DFT results

[PET-OMat-S (machine-learned potential)] cubic NbCo2 (Fd-3m): formation energy = -0.2 eV atom⁻¹ [lab value: formation enthalpy -13.7 kcal/mol, or -0.198 eV/atom (298 K)]
[GGA-PBEsol] monoclinic SnSiO3 (P2/c): formation energy = -2.2 eV atom⁻¹
[MS2] cubic CuAg2Sn (Fm-3m) (remark: doubtful: it includes the strain energy of another functional's geometry): formation energy = 0.1 eV atom⁻¹
[AM05] trigonal TaNbMo2C2 (P3m1), ordering with P3m1 symmetry, 10% of pairs unlike (remark: doubtful: it includes the strain energy of another functional's geometry): formation energy = -0.4 eV atom⁻¹
[MACE-MPA-0 (machine-learned potential)] cubic CdZnS2 (F-43m): formation energy = -0.7 eV atom⁻¹
[GGA-PBE] La5In3 (P63/mcm): formation energy = -0.4 eV atom⁻¹
[r²SCAN] trigonal Cd2PCl (P3m1) (remark: doubtful: it includes the strain energy of another functional's geometry): formation energy = -0.5 eV atom⁻¹
[GGA-PBE] Ti3NbSi4 (Pmmm): formation energy = -0.5 eV atom⁻¹